DFT results

When BeEu3O5 [Pnma] is calculated with r²SCAN, the intraband plasma frequency is 0.38 eV, the Fermi velocity vF (rms) is 0.22 ×10⁵ m/s, the ρλ is 84.0 ×10⁻¹⁶ Ω m², the minimum plasma energy ħω_p is 0.24 eV, the maximum plasma energy ħω_p is 0.49 eV and the ρλ along the most favorable axis is 51.9 ×10⁻¹⁶ Ω m².
We ran r²SCAN on Ca2Ga12Pt [P4/mmm] and found that its intraband plasma frequency is 5.01 eV, its Fermi velocity vF (rms) is 8.52 ×10⁵ m/s, its ρλ is 18.0 ×10⁻¹⁶ Ω m², its minimum plasma energy ħω_p is 2.31 eV, its maximum plasma energy ħω_p is 5.91 eV and its ρλ along the most favorable axis is 13.1 ×10⁻¹⁶ Ω m².
When AsIn2Pd6 [P-62m] is calculated with r²SCAN, the intraband plasma frequency is 4.61 eV, the Fermi velocity vF (rms) is 6.23 ×10⁵ m/s, the ρλ is 15.2 ×10⁻¹⁶ Ω m², the minimum plasma energy ħω_p is 4.27 eV, the maximum plasma energy ħω_p is 5.23 eV and the ρλ along the most favorable axis is 11.9 ×10⁻¹⁶ Ω m².
When PtYZn4 [Cmcm] is calculated with r²SCAN, the intraband plasma frequency is 4.76 eV, the Fermi velocity vF (rms) is 5.80 ×10⁵ m/s, the ρλ is 13.3 ×10⁻¹⁶ Ω m², the minimum plasma energy ħω_p is 3.91 eV, the maximum plasma energy ħω_p is 5.92 eV and the ρλ along the most favorable axis is 8.86 ×10⁻¹⁶ Ω m².
We ran r²SCAN on PtSeCl [P42/mmc] and found that its intraband plasma frequency is 4.80 eV, its Fermi velocity vF (rms) is 10.2 ×10⁵ m/s, its ρλ is 23.0 ×10⁻¹⁶ Ω m², its minimum plasma energy ħω_p is 0.98 eV, its maximum plasma energy ħω_p is 8.20 eV and its ρλ along the most favorable axis is 8.22 ×10⁻¹⁶ Ω m².
When MgRu2P2 [I4/mmm] is calculated with r²SCAN, the intraband plasma frequency is 4.17 eV, the Fermi velocity vF (rms) is 5.03 ×10⁵ m/s, the ρλ is 16.2 ×10⁻¹⁶ Ω m², the minimum plasma energy ħω_p is 4.08 eV, the maximum plasma energy ħω_p is 4.35 eV and the ρλ along the most favorable axis is 15.2 ×10⁻¹⁶ Ω m².
When Ge3PdSr2 [Fmmm] is calculated with r²SCAN, the intraband plasma frequency is 3.03 eV, the Fermi velocity vF (rms) is 4.94 ×10⁵ m/s, the ρλ is 28.0 ×10⁻¹⁶ Ω m², the minimum plasma energy ħω_p is 1.84 eV, the maximum plasma energy ħω_p is 3.67 eV and the ρλ along the most favorable axis is 19.7 ×10⁻¹⁶ Ω m².
We ran r²SCAN on TaZn3Ga3 [R-3m] and found that its intraband plasma frequency is 5.77 eV, its Fermi velocity vF (rms) is 10.5 ×10⁵ m/s, its ρλ is 15.8 ×10⁻¹⁶ Ω m², its minimum plasma energy ħω_p is 5.03 eV, its maximum plasma energy ħω_p is 6.10 eV and its ρλ along the most favorable axis is 14.3 ×10⁻¹⁶ Ω m².